Relaxed structures from a DFT study of the reaction O-H* + O-ZnCl* → (O)2Zn* + HCl (later ligand exchange; following O-H* + ZnCl2 → O-ZnCl* + HCl; the grafted Zn is bonded to one O and one OH of the surface) on hydroxylated wurtzite ZnO(0001), with 5.6 bridging OH per nm²

They can include metastable forms, forms that only their symmetry keeps from distorting, and reference structures, such as a clean host or a free molecule. Many lattices were held, and may come from another functional. Learned potentials proposed many of the starting structures, and made any amorphous part.

A slab (1 Cl, 11 H, 54 O and 49 Zn atoms), relaxed in r2SCAN+rVV10 with the first 54 atoms held:
115
Lattice="11.174 0 0 -5.587 9.677 0 0 0 27.5" pbc="T T F"
H 0.863 1.576 6
H 6.45 1.576 6
H 0.863 4.802 6
H 6.45 4.801 6
H 0.863 8.027 6
H 6.45 8.027 6
O 0.86 1.577 6.964
O 6.447 1.577 6.964
O 3.672 3.197 6.997
O 9.259 3.197 6.997
O 0.86 4.803 6.964
O 6.447 4.803 6.964
O -1.915 6.423 6.997
O 3.672 6.423 6.997
O 0.86 8.028 6.964
O 6.447 8.029 6.964
O -1.915 9.648 6.997
O 3.672 9.649 6.997
Zn 4.475 1.585 7.592
Zn 10.062 1.585 7.592
Zn 1.898 3.19 7.625
Zn 7.486 3.19 7.625
Zn -1.112 4.81 7.592
Zn 4.475 4.81 7.592
Zn -3.689 6.416 7.625
Zn 1.899 6.416 7.625
Zn -1.112 8.036 7.592
Zn 4.475 8.036 7.592
Zn -3.689 9.642 7.625
Zn 1.898 9.642 7.625
O 4.606 1.587 9.586
O 10.193 1.587 9.586
O 1.751 3.179 9.559
O 7.339 3.179 9.559
O -0.981 4.812 9.586
O 4.606 4.812 9.586
O 1.752 6.405 9.559
O 7.339 6.405 9.559
O -0.981 8.038 9.586
O 4.606 8.038 9.586
O -3.836 9.63 9.559
O 1.751 9.63 9.559
Zn 3.638 3.2 10.166
Zn 9.225 3.2 10.166
Zn -1.949 6.425 10.166
Zn 3.638 6.425 10.166
Zn -1.949 9.651 10.166
Zn 3.638 9.651 10.166
Zn 0.864 1.565 10.272
Zn 6.451 1.565 10.272
Zn 0.864 4.791 10.272
Zn 6.451 4.79 10.272
Zn 0.864 8.016 10.272
Zn 6.451 8.016 10.272
O 3.593 3.161 12.138
O 9.198 3.219 12.144
O -2.022 6.389 12.125
O 3.57 6.413 12.135
O -2 9.621 12.132
O 3.601 9.658 12.125
O 0.902 1.556 12.233
O 6.464 1.612 12.233
O 0.883 4.795 12.246
O 6.431 4.789 12.214
O 0.883 8.046 12.244
O 6.449 8.064 12.22
Zn 4.549 1.545 12.723
Zn 10.164 1.593 12.686
Zn 4.528 4.793 12.711
Zn -1.051 8.002 12.69
Zn 4.544 8.026 12.704
Zn -1.02 4.827 12.766
Zn 7.385 0.006 12.896
Zn 1.787 3.17 12.948
Zn 7.387 3.223 12.943
Zn 7.314 6.423 12.881
Zn 1.769 6.416 12.962
Zn -3.787 9.631 13.008
O 10.159 1.607 14.615
O 4.458 4.764 14.641
O -1.063 7.88 14.61
O 4.463 8.021 14.628
O 4.563 1.458 14.665
O -0.997 4.875 14.724
O 7.211 6.422 14.837
O 7.415 0.099 14.918
O 7.44 3.285 14.946
O 1.832 3.137 14.956
O 1.732 6.452 14.985
O -3.734 9.603 15.008
Zn 9.328 0 15.319
Zn 3.739 3.098 15.329
Zn -2.091 6.377 15.294
Zn -1.824 3.214 15.35
Zn 3.667 6.401 15.372
Zn 0.754 8.178 15.364
Zn 6.335 1.68 15.493
Zn -1.806 9.514 15.471
Zn 0.715 1.535 15.601
Zn 0.782 4.73 15.591
Zn 6.216 4.832 15.578
Zn 6.224 8.019 15.591
O 5.35 3.102 16.683
O -0.26 3.171 16.711
O 5.24 6.388 16.713
O 5.29 9.631 16.699
O -0.336 9.17 16.836
O -2.174 6.515 17.325
H 5.247 2.986 17.632
Zn -0.573 7.525 17.608
H -0.278 3.292 17.666
H -2.079 5.644 17.728
H 5.118 6.366 17.667
H 5.168 9.62 17.653
Cl 0.987 5.949 18.041

A slab (1 Cl, 11 H, 54 O and 49 Zn atoms), relaxed in r2SCAN+rVV10 with the first 54 atoms held:
115
Lattice="11.174 0 0 -5.587 9.677 0 0 0 27.5" pbc="T T F"
H 0.863 1.576 6
H 6.45 1.576 6
H 0.863 4.802 6
H 6.45 4.801 6
H 0.863 8.027 6
H 6.45 8.027 6
O 0.86 1.577 6.964
O 6.447 1.577 6.964
O 3.672 3.197 6.997
O 9.259 3.197 6.997
O 0.86 4.803 6.964
O 6.447 4.803 6.964
O -1.915 6.423 6.997
O 3.672 6.423 6.997
O 0.86 8.028 6.964
O 6.447 8.029 6.964
O -1.915 9.648 6.997
O 3.672 9.649 6.997
Zn 4.475 1.585 7.592
Zn 10.062 1.585 7.592
Zn 1.898 3.19 7.625
Zn 7.486 3.19 7.625
Zn -1.112 4.81 7.592
Zn 4.475 4.81 7.592
Zn -3.689 6.416 7.625
Zn 1.899 6.416 7.625
Zn -1.112 8.036 7.592
Zn 4.475 8.036 7.592
Zn -3.689 9.642 7.625
Zn 1.898 9.642 7.625
O 4.606 1.587 9.586
O 10.193 1.587 9.586
O 1.751 3.179 9.559
O 7.339 3.179 9.559
O -0.981 4.812 9.586
O 4.606 4.812 9.586
O 1.752 6.405 9.559
O 7.339 6.405 9.559
O -0.981 8.038 9.586
O 4.606 8.038 9.586
O -3.836 9.63 9.559
O 1.751 9.63 9.559
Zn 3.638 3.2 10.166
Zn 9.225 3.2 10.166
Zn -1.949 6.425 10.166
Zn 3.638 6.425 10.166
Zn -1.949 9.651 10.166
Zn 3.638 9.651 10.166
Zn 0.864 1.565 10.272
Zn 6.451 1.565 10.272
Zn 0.864 4.791 10.272
Zn 6.451 4.79 10.272
Zn 0.864 8.016 10.272
Zn 6.451 8.016 10.272
O 3.597 3.156 12.139
O 9.205 3.216 12.141
O -2.02 6.384 12.126
O 3.575 6.409 12.136
O -1.993 9.616 12.132
O 3.599 9.657 12.127
O 0.905 1.557 12.233
O 6.469 1.61 12.236
O 0.891 4.794 12.243
O 6.435 4.79 12.215
O 0.888 8.044 12.241
O 6.451 8.065 12.222
Zn 4.554 1.541 12.725
Zn 10.167 1.59 12.691
Zn 4.53 4.789 12.713
Zn -1.043 7.997 12.688
Zn 4.543 8.027 12.697
Zn -1.011 4.822 12.764
Zn 7.383 0 12.905
Zn 7.397 3.225 12.937
Zn 7.318 6.423 12.88
Zn 1.791 3.17 12.951
Zn 1.772 6.416 12.964
Zn -3.778 9.635 13.003
O 10.159 1.596 14.617
O 4.47 4.746 14.645
O -1.054 7.858 14.606
O 4.465 8.015 14.624
O 4.575 1.437 14.669
O -0.978 4.863 14.719
O 7.21 6.426 14.842
O 7.409 0.083 14.932
O 7.454 3.287 14.938
O 1.842 3.131 14.957
O 1.751 6.447 14.98
O -3.722 9.605 15.006
Zn 3.746 3.076 15.334
Zn -2.085 6.347 15.28
Zn 3.738 9.671 15.32
Zn -1.811 3.212 15.37
Zn 3.685 6.386 15.362
Zn 0.755 8.152 15.396
Zn 6.354 1.685 15.472
Zn 6.227 8.039 15.55
Zn -1.79 9.488 15.473
Zn 0.717 1.532 15.609
Zn 0.792 4.724 15.607
Zn 6.226 4.817 15.581
O -0.251 3.136 16.704
O 5.36 3.085 16.679
O 5.271 6.375 16.728
O 5.297 9.611 16.695
O -0.365 9.095 16.865
O -2.215 6.371 17.32
H -3.069 6.761 17.54
H 5.275 2.959 17.629
H -0.323 3.322 17.646
Zn -0.658 7.442 17.613
H 5.168 9.605 17.648
H 5.072 6.318 17.669
Cl 0.956 5.905 17.972

A slab (1 Cl, 11 H, 54 O and 49 Zn atoms), relaxed in r2SCAN+rVV10 with the first 54 atoms held:
115
Lattice="11.174 0 0 -5.587 9.677 0 0 0 27.5" pbc="T T F"
H 0.863 1.576 6
H 6.45 1.576 6
H 0.863 4.802 6
H 6.45 4.802 6
H 0.863 8.027 6
H 6.45 8.027 6
O 0.86 1.577 6.964
O 6.447 1.577 6.964
O 3.672 3.197 6.997
O 9.259 3.197 6.997
O 0.86 4.803 6.964
O 6.447 4.803 6.964
O -1.915 6.423 6.997
O 3.672 6.423 6.997
O 0.86 8.028 6.964
O 6.447 8.029 6.964
O -1.915 9.648 6.997
O 3.672 9.648 6.997
Zn 4.475 1.585 7.592
Zn 10.062 1.585 7.592
Zn 1.898 3.19 7.626
Zn 7.486 3.19 7.626
Zn -1.112 4.81 7.592
Zn 4.475 4.81 7.592
Zn -3.688 6.416 7.626
Zn 1.898 6.416 7.626
Zn -1.112 8.036 7.592
Zn 4.475 8.036 7.592
Zn -3.688 9.642 7.626
Zn 1.898 9.642 7.626
O 4.606 1.587 9.586
O 10.193 1.587 9.586
O 1.752 3.179 9.559
O 7.339 3.179 9.559
O -0.981 4.812 9.586
O 4.606 4.812 9.586
O 1.752 6.405 9.559
O 7.339 6.405 9.559
O -0.981 8.038 9.586
O 4.606 8.038 9.586
O -3.836 9.63 9.559
O 1.752 9.63 9.559
Zn 3.638 3.2 10.166
Zn 9.225 3.2 10.166
Zn -1.949 6.425 10.166
Zn 3.638 6.425 10.166
Zn -1.949 9.651 10.166
Zn 3.638 9.651 10.166
Zn 0.864 1.565 10.272
Zn 6.451 1.565 10.272
Zn 0.864 4.791 10.272
Zn 6.451 4.79 10.272
Zn 0.864 8.016 10.272
Zn 6.451 8.016 10.272
O 3.602 3.189 12.12
O 9.179 3.209 12.145
O -2.02 6.406 12.12
O 3.56 6.416 12.147
O -1.986 9.629 12.128
O 3.611 9.654 12.127
O 0.889 1.558 12.221
O 6.493 1.598 12.22
O 6.454 4.784 12.229
O 0.903 8.036 12.246
O 6.453 8.028 12.222
O 0.883 4.802 12.26
Zn 4.578 1.575 12.662
Zn 10.152 1.594 12.705
Zn -1.042 4.822 12.729
Zn 4.549 4.81 12.712
Zn -1.029 8.003 12.674
Zn 4.547 8.027 12.711
Zn 1.803 3.158 12.913
Zn 7.341 6.41 12.935
Zn -3.798 9.623 12.949
Zn 1.809 9.675 12.929
Zn 7.375 3.2 12.998
Zn 1.768 6.42 12.995
O 4.58 1.548 14.583
O 10.164 1.625 14.635
O 4.476 4.797 14.642
O -1.023 7.918 14.598
O 4.488 8.025 14.639
O -1.043 4.875 14.679
O 7.449 0.052 14.925
O 1.845 3.103 14.912
O 7.282 6.402 14.906
O -3.736 9.594 14.935
O 7.403 3.214 15.005
O 1.718 6.418 15.099
Zn -1.809 9.598 15.242
Zn 9.345 0.006 15.341
Zn 3.745 3.132 15.328
Zn -1.853 3.222 15.362
Zn 0.752 4.674 15.43
Zn -2.002 6.424 15.371
Zn 3.694 6.416 15.383
Zn 0.736 8.169 15.464
Zn 0.736 1.522 15.587
Zn 6.261 1.55 15.647
Zn 6.233 4.794 15.592
Zn 6.258 8.019 15.594
O 5.281 3.112 16.712
O -0.215 3.282 16.69
O 5.272 6.393 16.733
O -0.239 9.472 16.687
O 5.352 9.652 16.679
O -1.669 6.767 17.314
H -0.28 3.375 17.646
H 5.397 9.64 17.641
H 5.121 3.026 17.658
H 5.169 6.413 17.69
Zn -1.469 8.653 17.794
H -2.319 6.356 17.893
Cl -3.071 9.336 19.073

A slab (1 Cl, 11 H, 54 O and 49 Zn atoms), relaxed in r2SCAN+rVV10 with the first 54 atoms held:
115
Lattice="11.174 0 0 -5.587 9.677 0 0 0 27.5" pbc="T T F"
H 0.863 1.576 6
H 6.45 1.576 6
H 0.863 4.802 6
H 6.45 4.802 6
H 0.863 8.027 6
H 6.45 8.027 6
O 0.86 1.577 6.964
O 6.447 1.577 6.964
O 3.672 3.197 6.997
O 9.259 3.197 6.997
O 0.86 4.803 6.964
O 6.447 4.803 6.964
O -1.915 6.423 6.997
O 3.672 6.423 6.997
O 0.86 8.029 6.964
O 6.447 8.029 6.964
O -1.915 9.648 6.997
O 3.672 9.649 6.997
Zn 4.475 1.585 7.592
Zn 10.062 1.585 7.592
Zn 1.898 3.19 7.626
Zn 7.486 3.19 7.626
Zn -1.112 4.81 7.592
Zn 4.475 4.81 7.592
Zn -3.688 6.416 7.626
Zn 1.899 6.416 7.626
Zn -1.112 8.036 7.592
Zn 4.475 8.036 7.592
Zn -3.688 9.642 7.626
Zn 1.898 9.642 7.626
O 4.606 1.587 9.586
O 10.193 1.587 9.586
O 1.752 3.179 9.559
O 7.339 3.179 9.559
O -0.981 4.812 9.586
O 4.606 4.812 9.586
O 1.752 6.405 9.559
O 7.339 6.405 9.559
O -0.981 8.038 9.586
O 4.606 8.038 9.586
O -3.835 9.631 9.559
O 1.752 9.631 9.559
Zn 3.638 3.2 10.166
Zn 9.225 3.2 10.166
Zn -1.949 6.425 10.166
Zn 3.638 6.425 10.166
Zn -1.949 9.651 10.166
Zn 3.638 9.651 10.166
Zn 0.864 1.565 10.272
Zn 6.451 1.565 10.272
Zn 0.864 4.791 10.272
Zn 6.451 4.791 10.272
Zn 0.864 8.016 10.272
Zn 6.451 8.016 10.272
O 3.588 3.171 12.145
O 9.186 3.193 12.122
O -1.992 6.428 12.127
O 3.611 6.403 12.126
O 3.559 9.642 12.146
O -2.023 9.652 12.12
O 0.867 1.589 12.229
O 0.897 4.774 12.219
O 6.478 4.82 12.224
O 0.898 8.017 12.244
O 6.455 8.023 12.224
O 6.463 1.572 12.26
Zn 4.539 1.558 12.736
Zn 10.137 1.574 12.708
Zn -1.016 4.811 12.673
Zn 4.565 4.784 12.698
Zn 4.547 8.033 12.705
Zn -1.036 8.053 12.675
Zn 7.385 3.213 12.911
Zn 1.803 6.374 12.916
Zn -3.833 9.644 12.939
Zn 1.784 3.177 12.998
Zn 7.379 6.432 12.961
Zn 1.767 9.632 12.989
O 10.059 1.571 14.638
O 4.577 4.735 14.628
O -1.022 4.83 14.594
O 4.489 8.025 14.634
O -1.028 8.123 14.596
O 4.534 1.487 14.686
O 7.425 3.259 14.913
O 1.868 6.32 14.907
O -3.891 9.652 14.912
O 1.811 3.165 15.003
O 7.431 6.457 14.957
O 1.714 9.629 15.091
Zn -1.845 3.236 15.324
Zn 3.761 6.36 15.321
Zn -1.811 6.461 15.296
Zn 6.33 1.689 15.431
Zn 3.727 3.143 15.36
Zn 0.738 7.874 15.433
Zn -2.003 9.606 15.393
Zn 3.685 9.631 15.377
Zn 0.638 1.579 15.594
Zn 0.672 4.822 15.645
Zn 6.318 4.841 15.573
Zn 6.249 8.039 15.59
O 5.363 3.085 16.694
O -0.31 3.242 16.71
O 5.334 6.386 16.685
O -0.227 6.55 16.662
O 5.261 9.646 16.731
O -1.604 9.204 17.3
H 5.248 6.375 17.644
H 5.293 2.994 17.65
H -0.457 3.318 17.658
H 5.155 9.644 17.688
H 3.487 0.022 17.96
Zn -1.135 7.426 18.007
Cl -1.982 7.034 19.925

A slab (1 Cl, 11 H, 54 O and 49 Zn atoms), relaxed in r2SCAN+rVV10 with the first 54 atoms held:
115
Lattice="11.174 0 0 -5.587 9.677 0 0 0 27.5" pbc="T T F"
H 0.863 1.576 6
H 6.45 1.576 6
H 0.863 4.802 6
H 6.45 4.801 6
H 0.863 8.027 6
H 6.45 8.027 6
O 0.86 1.577 6.964
O 6.447 1.577 6.964
O 3.672 3.197 6.997
O 9.259 3.197 6.997
O 0.86 4.803 6.964
O 6.447 4.803 6.964
O -1.915 6.423 6.997
O 3.672 6.423 6.997
O 0.86 8.028 6.964
O 6.447 8.029 6.964
O -1.915 9.648 6.997
O 3.672 9.649 6.997
Zn 4.475 1.585 7.592
Zn 10.062 1.585 7.592
Zn 1.898 3.19 7.625
Zn 7.486 3.19 7.625
Zn -1.112 4.81 7.592
Zn 4.475 4.81 7.592
Zn -3.689 6.416 7.625
Zn 1.899 6.416 7.625
Zn -1.112 8.036 7.592
Zn 4.475 8.036 7.592
Zn -3.689 9.642 7.625
Zn 1.898 9.642 7.625
O 4.606 1.587 9.586
O 10.193 1.587 9.586
O 1.751 3.179 9.559
O 7.339 3.179 9.559
O -0.981 4.812 9.586
O 4.606 4.812 9.586
O 1.752 6.405 9.559
O 7.339 6.405 9.559
O -0.981 8.038 9.586
O 4.606 8.038 9.586
O -3.836 9.63 9.559
O 1.751 9.63 9.559
Zn 3.638 3.2 10.166
Zn 9.225 3.2 10.166
Zn -1.949 6.425 10.166
Zn 3.638 6.425 10.166
Zn -1.949 9.651 10.166
Zn 3.638 9.651 10.166
Zn 0.864 1.565 10.272
Zn 6.451 1.565 10.272
Zn 0.864 4.791 10.272
Zn 6.451 4.79 10.272
Zn 0.864 8.016 10.272
Zn 6.451 8.016 10.272
O 3.605 3.191 12.12
O -1.98 6.383 12.139
O 3.594 6.437 12.133
O -1.988 9.647 12.112
O 3.586 9.671 12.149
O 0.859 1.527 12.237
O 6.482 1.557 12.225
O 9.186 3.231 12.152
O 6.449 4.793 12.223
O 6.468 7.985 12.224
O 0.902 8.052 12.215
O 0.896 4.803 12.268
Zn 4.574 1.576 12.696
Zn 10.117 1.61 12.736
Zn 4.545 4.816 12.713
Zn -1.017 8.021 12.654
Zn 4.556 8.055 12.704
Zn -1.016 4.811 12.814
Zn 1.799 3.136 12.871
Zn 7.352 3.181 12.933
Zn 1.794 6.465 12.937
Zn -3.78 9.581 12.903
Zn 7.384 6.378 12.951
Zn 1.782 9.64 13.019
O 4.529 1.588 14.614
O 4.451 4.833 14.641
O -1.038 8.043 14.55
O 4.542 8.102 14.637
O 10.12 1.693 14.695
O -0.926 4.805 14.796
O 1.8 3.04 14.885
O 7.312 3.199 14.907
O 7.397 6.353 14.939
O -3.749 9.521 14.906
O 1.8 6.506 14.962
O 1.804 9.653 15.02
Zn 0.978 4.775 15.286
Zn -1.84 9.63 15.314
Zn 9.297 0.03 15.368
Zn 0.759 1.419 15.385
Zn 3.719 3.179 15.37
Zn 9.18 3.256 15.398
Zn -1.893 6.511 15.417
Zn 3.717 6.485 15.359
Zn 6.26 1.583 15.608
Zn 6.227 4.793 15.585
Zn 6.295 7.969 15.552
Zn 0.571 8.011 15.718
O 5.256 0.022 16.709
O 10.929 0.111 16.702
O 5.287 3.219 16.709
O 5.31 6.473 16.697
O -0.702 6.83 16.954
O -1.682 3.56 17.389
Zn -0.578 5.109 17.501
H -0.502 9.483 17.631
H 10.91 0.133 17.664
H 5.142 3.23 17.66
Cl 1.591 4.343 17.716
H 5.192 6.477 17.652
H -1.267 2.794 17.802

A slab (1 Cl, 11 H, 54 O and 49 Zn atoms), relaxed in r2SCAN+rVV10 with the first 54 atoms held:
115
Lattice="11.174 0 0 -5.587 9.677 0 0 0 27.5" pbc="T T F"
H 0.863 1.576 6
H 6.45 1.576 6
H 0.863 4.802 6
H 6.45 4.802 6
H 0.863 8.027 6
H 6.45 8.027 6
O 0.86 1.577 6.964
O 6.447 1.577 6.964
O 3.672 3.197 6.997
O 9.259 3.197 6.997
O 0.86 4.803 6.964
O 6.447 4.803 6.964
O -1.915 6.423 6.997
O 3.672 6.423 6.997
O 0.86 8.028 6.964
O 6.447 8.029 6.964
O -1.915 9.648 6.997
O 3.672 9.648 6.997
Zn 4.475 1.585 7.592
Zn 10.062 1.585 7.592
Zn 1.898 3.19 7.626
Zn 7.486 3.19 7.626
Zn -1.112 4.81 7.592
Zn 4.475 4.81 7.592
Zn -3.688 6.416 7.626
Zn 1.898 6.416 7.626
Zn -1.112 8.036 7.592
Zn 4.475 8.036 7.592
Zn -3.688 9.642 7.626
Zn 1.898 9.642 7.626
O 4.606 1.587 9.586
O 10.193 1.587 9.586
O 1.752 3.179 9.559
O 7.339 3.179 9.559
O -0.981 4.812 9.586
O 4.606 4.812 9.586
O 1.752 6.405 9.559
O 7.339 6.405 9.559
O -0.981 8.038 9.586
O 4.606 8.038 9.586
O -3.836 9.63 9.559
O 1.752 9.63 9.559
Zn 3.638 3.2 10.166
Zn 9.225 3.2 10.166
Zn -1.949 6.425 10.166
Zn 3.638 6.425 10.166
Zn -1.949 9.651 10.166
Zn 3.638 9.651 10.166
Zn 0.864 1.565 10.272
Zn 6.451 1.565 10.272
Zn 0.864 4.791 10.272
Zn 6.451 4.79 10.272
Zn 0.864 8.016 10.272
Zn 6.451 8.016 10.272
O 9.201 3.244 12.133
O -1.977 6.426 12.129
O 3.642 6.4 12.142
O -1.974 9.576 12.136
O 9.221 0.031 12.152
O 6.397 1.561 12.221
O 3.611 3.138 12.18
O 6.43 4.823 12.18
O 0.935 8.036 12.233
O 6.425 8.031 12.191
O 0.868 1.58 12.255
O 0.891 4.78 12.257
Zn 4.546 8.05 12.739
Zn 4.511 1.495 12.821
Zn 10.139 1.656 12.787
Zn 7.34 3.209 12.798
Zn -1.028 4.849 12.794
Zn 4.572 4.771 12.782
Zn -0.985 7.993 12.783
Zn 7.402 0.011 12.887
Zn 1.83 6.402 12.888
Zn 7.356 6.422 12.878
Zn -3.799 9.598 12.877
Zn 1.805 3.167 12.958
O 7.26 3.21 14.713
O 4.546 4.694 14.719
O -0.983 4.923 14.746
O -0.807 7.891 14.703
O 4.464 8.113 14.674
O 4.428 1.294 14.797
O 10.102 1.836 14.767
O 7.243 6.447 14.787
O -3.839 9.556 14.834
O 7.443 0.138 14.904
O 1.918 6.385 14.904
O 1.791 3.126 15.049
Zn 3.832 6.385 15.344
Zn 1.02 8.094 15.318
Zn 9.35 0.109 15.372
Zn 0.762 1.458 15.409
Zn 6.283 1.679 15.377
Zn 3.755 3.059 15.408
Zn 9.088 3.412 15.357
Zn 0.829 4.83 15.404
Zn -1.995 9.281 15.478
Zn -2.136 6.403 15.552
Zn 6.277 8.001 15.597
Zn 6.382 4.803 15.71
O 10.944 0.122 16.701
O 5.356 2.988 16.726
O 8.266 4.675 16.72
O 5.329 6.455 16.735
O -2.267 7.926 16.952
O 1.032 8.348 17.354
Zn -0.618 7.412 17.525
H 10.887 0.219 17.657
H 5.293 2.82 17.671
H 8.452 4.686 17.663
H 5.228 6.505 17.69
H 1.73 7.808 17.745
Cl 0.308 5.266 17.773

A slab (1 Cl, 11 H, 54 O and 49 Zn atoms), relaxed in r2SCAN+rVV10 with the first 54 atoms held:
115
Lattice="11.174 0 0 -5.587 9.677 0 0 0 27.5" pbc="T T F"
H 0.863 1.576 6
H 6.45 1.576 6
H 0.863 4.802 6
H 6.45 4.802 6
H 0.863 8.027 6
H 6.45 8.027 6
O 0.86 1.577 6.964
O 6.447 1.577 6.964
O 3.672 3.197 6.997
O 9.259 3.197 6.997
O 0.86 4.803 6.964
O 6.447 4.803 6.964
O -1.915 6.423 6.997
O 3.672 6.423 6.997
O 0.86 8.028 6.964
O 6.447 8.029 6.964
O -1.915 9.648 6.997
O 3.672 9.648 6.997
Zn 4.475 1.585 7.592
Zn 10.062 1.585 7.592
Zn 1.898 3.19 7.626
Zn 7.486 3.19 7.626
Zn -1.112 4.81 7.592
Zn 4.475 4.81 7.592
Zn -3.688 6.416 7.626
Zn 1.898 6.416 7.626
Zn -1.112 8.036 7.592
Zn 4.475 8.036 7.592
Zn -3.688 9.642 7.626
Zn 1.898 9.642 7.626
O 4.606 1.587 9.586
O 10.193 1.587 9.586
O 1.752 3.179 9.559
O 7.339 3.179 9.559
O -0.981 4.812 9.586
O 4.606 4.812 9.586
O 1.752 6.405 9.559
O 7.339 6.405 9.559
O -0.981 8.038 9.586
O 4.606 8.038 9.586
O -3.836 9.63 9.559
O 1.752 9.63 9.559
Zn 3.638 3.2 10.166
Zn 9.225 3.2 10.166
Zn -1.949 6.425 10.166
Zn 3.638 6.425 10.166
Zn -1.949 9.651 10.166
Zn 3.638 9.651 10.166
Zn 0.864 1.565 10.272
Zn 6.451 1.565 10.272
Zn 0.864 4.791 10.272
Zn 6.451 4.79 10.272
Zn 0.864 8.016 10.272
Zn 6.451 8.016 10.272
O 9.202 3.25 12.141
O -1.968 6.426 12.134
O 3.659 6.413 12.139
O -1.969 9.576 12.133
O 9.203 0.015 12.166
O 6.431 1.549 12.229
O 0.842 1.597 12.238
O 3.626 3.149 12.17
O 6.438 4.813 12.183
O 6.425 8.017 12.178
O 0.914 8.05 12.231
O 0.903 4.796 12.271
Zn 4.538 1.503 12.777
Zn 10.114 1.641 12.789
Zn 7.343 3.206 12.823
Zn -1.025 4.85 12.795
Zn 4.579 4.787 12.786
Zn -0.985 7.99 12.817
Zn 4.564 8.057 12.776
Zn -3.818 9.606 12.81
Zn 1.819 3.158 12.92
Zn 7.359 6.421 12.873
Zn 1.848 6.451 12.873
Zn 1.805 9.661 12.963
O 4.455 1.324 14.744
O 4.556 4.707 14.724
O -0.862 7.9 14.749
O 4.535 8.122 14.706
O -3.902 9.604 14.74
O 10.061 1.829 14.771
O 7.261 3.208 14.75
O -0.942 4.925 14.771
O 7.262 6.444 14.777
O 1.956 6.423 14.868
O 7.42 0.065 14.992
O 1.814 3.108 15.02
Zn 0.912 4.842 15.199
Zn -2.067 9.372 15.333
Zn 9.35 0.078 15.403
Zn 0.727 1.473 15.371
Zn 6.303 1.645 15.407
Zn 3.784 3.065 15.385
Zn 9.095 3.429 15.362
Zn 3.864 6.417 15.364
Zn -2.12 6.45 15.544
Zn 0.978 8.018 15.585
Zn 6.399 4.832 15.688
Zn 6.375 8.025 15.692
O 10.972 0.15 16.714
O 5.343 2.926 16.746
O 8.345 4.749 16.729
O 5.372 6.428 16.747
O -2.651 8.129 16.858
O 0.764 7.869 17.497
Zn -0.983 8.015 17.488
H 10.911 0.22 17.672
H 5.252 2.721 17.682
H 8.427 4.72 17.687
H 5.226 6.445 17.698
Cl 1.227 5.054 17.837
H 1.459 3.789 17.95

A slab (10 H, 54 O and 49 Zn atoms), relaxed in r2SCAN+rVV10 with the first 54 atoms held:
113
Lattice="11.174 0 0 -5.587 9.677 0 0 0 27.5" pbc="T T F"
H 0.863 1.576 6
H 6.45 1.576 6
H 0.863 4.802 6
H 6.45 4.801 6
H 0.863 8.027 6
H 6.45 8.027 6
O 0.86 1.577 6.964
O 6.447 1.577 6.964
O 3.672 3.197 6.997
O 9.259 3.197 6.997
O 0.86 4.803 6.964
O 6.447 4.803 6.964
O -1.915 6.423 6.997
O 3.672 6.423 6.997
O 0.86 8.028 6.964
O 6.447 8.029 6.964
O -1.915 9.648 6.997
O 3.672 9.649 6.997
Zn 4.475 1.585 7.592
Zn 10.062 1.585 7.592
Zn 1.898 3.19 7.625
Zn 7.486 3.19 7.625
Zn -1.112 4.81 7.592
Zn 4.475 4.81 7.592
Zn -3.689 6.416 7.625
Zn 1.899 6.416 7.625
Zn -1.112 8.036 7.592
Zn 4.475 8.036 7.592
Zn -3.689 9.642 7.625
Zn 1.898 9.642 7.625
O 4.606 1.587 9.586
O 10.193 1.587 9.586
O 1.751 3.179 9.559
O 7.339 3.179 9.559
O -0.981 4.812 9.586
O 4.606 4.812 9.586
O 1.752 6.405 9.559
O 7.339 6.405 9.559
O -0.981 8.038 9.586
O 4.606 8.038 9.586
O -3.836 9.63 9.559
O 1.751 9.63 9.559
Zn 3.638 3.2 10.166
Zn 9.225 3.2 10.166
Zn -1.949 6.425 10.166
Zn 3.638 6.425 10.166
Zn -1.949 9.651 10.166
Zn 3.638 9.651 10.166
Zn 0.864 1.565 10.272
Zn 6.451 1.565 10.272
Zn 0.864 4.791 10.272
Zn 6.451 4.79 10.272
Zn 0.864 8.016 10.272
Zn 6.451 8.016 10.272
O -1.993 6.393 12.129
O 3.631 6.439 12.143
O -1.972 9.606 12.113
O 3.658 9.662 12.134
O 0.906 1.596 12.241
O 6.416 1.556 12.218
O 3.566 3.15 12.163
O 9.166 3.229 12.192
O 6.403 4.754 12.193
O 6.468 8.021 12.19
O 0.936 8.057 12.215
O 0.876 4.817 12.281
Zn 10.175 1.602 12.702
Zn 4.517 4.781 12.727
Zn -0.996 8.013 12.681
Zn 4.523 1.529 12.798
Zn -1.023 4.846 12.807
Zn 7.323 6.378 12.842
Zn 4.598 8.044 12.784
Zn 7.427 0.012 12.901
Zn 7.281 3.165 12.915
Zn 1.825 6.448 12.925
Zn -3.779 9.606 12.901
Zn 1.779 3.201 13.006
O -0.865 7.848 14.577
O 4.431 1.405 14.732
O -0.967 1.729 14.666
O 4.409 4.729 14.658
O 4.695 8.083 14.717
O -1.058 4.85 14.844
O 7.226 6.227 14.757
O -3.765 9.578 14.839
O 7.584 0.13 14.868
O 7.241 3.119 14.918
O 1.909 6.526 14.936
Zn 9.113 3.232 15.009
O 1.709 3.239 15.113
Zn -2.113 6.477 15.295
Zn 3.845 6.465 15.34
Zn 9.465 0.031 15.375
Zn 0.831 1.459 15.43
Zn 3.683 3.079 15.386
Zn 0.931 8.216 15.356
Zn 0.779 5.014 15.531
Zn -1.875 9.367 15.49
Zn 6.187 4.721 15.571
Zn 6.188 1.417 15.713
Zn 6.551 7.929 15.742
O 10.998 0.194 16.747
O 5.263 3.066 16.745
O 5.377 6.357 16.734
O -2.627 7.785 16.742
O 0.026 9.336 16.771
O 0.192 6.026 17.286
Zn -0.833 7.727 17.341
H 10.888 0.347 17.69
H 5.146 3.018 17.699
H 5.284 6.32 17.69
H 0.908 6.037 17.931
